Computed values

tetragonal MnFeCo3Ni3 (space group P-4m2, tetragonal), (001)-plane biaxial strain: +2.4%
functional: PBEsol
calculated band gap: 0.00 eV